First-principles data

Q: What does r2SCAN+rVV10 give for the etch step (*O)SiF3 + HF(g) + H2O(g) → *OH + H2O(g) + SiF4(g) (HF breaking the last Si-O back bond, with H2O as the proton's relay; once the site has reacted with 1 HF) on α-quartz SiO2(0001) with 9.7 geminal silanols per nm² (1.44 nm² cell) (remark: this method missed its lab check on barriers; a higher saddle may lie on the way)?
A: The E_a from an intermediate is 1.10 eV, the energy of the transition state relative to the isolated reactants is -0.29 eV, the reverse reaction barrier with an intermediate as the initial state is 1.14 eV and the overall barrier height with desorption, max(E_j − E_i) for state j after state i is 1.21 eV.

Task: estimate the rev-vdW-DF2//r2SCAN+rVV10 result for the reaction Si-H* + Ru(EtCp)2 → Si-Ru(EtCp)* + EtCpH (Ru(EtCp)2 = bis(ethylcyclopentadienyl)ruthenium) at a full inhibitor layer of (dimethylamino)trimethylsilane (bound by SiMe3(NMe2) + H* → SiC3H9* + C2H7N; 3.4 per nm²) on OH- and H-passivated Si(100)-(2×1) with one of each on every dimer and the OH groups lined up on a single side of the row (simulation cell cross-section 1.18 nm²) (remark: not checked against measurements; crowded by its periodic images; from a constrained structure, not a true saddle).
Answer: energy barrier with respect to the adsorbed state 7.70 eV